DFT results

Q: What does r2SCAN+D3(BJ) give for the (001) surface of Ga4SiO8 (C2/m) (7.5 Å film)?
A: The calculated band gap is 1.64 eV.

Q: What does HSE06 give for the (100) surface of Sr7Ca3 (P-1) (11.1 Å film)?
A: The calculated band gap is 0.00 eV.

Task: estimate the HSE06 result for SrGeF (R-3m).
Answer: calculated band gap 1.11 eV

Task: estimate the GW (G₀W₀@r2SCAN) result for BiSbSSeTe (Pm).
Answer: calculated band gap 0.58 eV

Task: estimate the HISS result for a Sc6ZnSe5(010) slab (C2/m) (17.2 Å film).
Answer: calculated band gap 0.00 eV

Task: estimate the LDA result for the (11-20) surface of Mo3Ru2Ni (P-6m2) (6.8 Å film).
Answer: calculated band gap 0.00 eV

Task: estimate the HSE03 result for a RbAlPH(11-20) slab (P6_3mc) (5.9 Å film).
Answer: calculated band gap 1.60 eV

Q: What does r2SCAN give for Fe2Co2SiGe (Pmn2_1)?
A: The calculated band gap is 0.00 eV.

Q: What does MS-B86bl give for ZrNb2N (P4/nmm)?
A: The calculated band gap is 0.00 eV.

Q: What does DSH give for Al6P5As (C2)?
A: The calculated band gap is 2.40 eV.

Task: estimate the HSEsol result for Y4Os2Ni2SiGe7 (Cm).
Answer: calculated band gap 0.00 eV

Q: What does HSE06 give for SnZnGe2O6 (C2/c)?
A: The calculated band gap is 3.26 eV.